Simulation summary

When KCl (Fm-3m) is measured, the mean surface energy is 0.11 J/m² (298 K).
Task: estimate the PET-OMAD-S (machine-learned potential) result for the (110) surface of B2 KCl in Pm-3m (10.6 Å film).
Answer: surface energy 0.2 J/m2

Task: estimate the GGA-PBEsol result for a freestanding sheet of Ge3 H1.
Answer: electron affinity 4.0 eV